Hf(MeCp)2(NH) adsorbed on Hf/N-terminated HfN(100) / rev-vdW-DF2 (remark: an adsorbate's ring lies on the surface, and has nearly left its metal) / Hf–H bond length in the adsorbate 2.08 angstrom / C–H bond length in the adsorbate 1.18 angstrom / Hf–N bond length in the adsorbate 2.01 angstrom